{"formula": "Rb4CdAsP", "sg": "R3m", "xc": "r2SCAN+D3(BJ)", "formation enthalpy [eV per atom]": -0.48}
{"formula": "ScInAlN3", "sg": "P3m1", "xc": "DFT (PBE)", "static relative permittivity": 37.7}